Calculated properties

Compound, Symmetry, System, Method, Remark, Energy of formation [eV]
La2ScFeO6, P-1, "neutral Li interstitial (Li_{i}), relative to the pure elements, supercell of 30 atoms", HSE06, not the ground state; doubtful: it includes the strain energy of another functional's geometry, 1.53
Li2BaSiTe4, I-42m, "neutral Li-on-Si antisite defect (Li_{Si}), relative to the pure elements, supercell of 32 atoms", PBEsol, doubtful, 1.62
Ba6Mg7, R-3m, "neutral missing Mg atom (v_{Mg}) (6-fold site), 26-atom supercell, Mg-rich conditions", r2SCAN, -, 1.15
USbTe, P4/nmm, "neutral Sb-on-Te antisite defect (Sb_{Te}), relative to the pure elements, supercell of 24 atoms", MACE-MPA-0 (machine-learned potential), -, 0.91
BaMg6Ga4, P-6m2, "neutral Mg-on-Ga antisite defect (Mg_{Ga}) (9-fold site), relative to the pure elements, supercell of 33 atoms", SCAN+rVV10, doubtful: it includes the strain energy of another functional's geometry, 1.52
InGa2P3, P2, "neutral P-on-In antisite, 24-atom cell, from the pure elements", r2SCAN+D3(BJ), -, 2.66
Bi5SbS3Te6, -, "neutral Bi-on-S antisite defect (Bi_{S}) (site 2 of 3) in a sheet, relative to the pure elements, supercell of 30 atoms", r2SCAN+D3(BJ)-ATM, doubtful: it includes the strain energy of another functional's geometry, 1.37
Y12Ni6Sn, Im-3, "neutral Sn-on-Ni antisite, 38-atom cell, from the pure elements", vdW-DF2, doubtful: it includes the strain energy of another functional's geometry, 1.25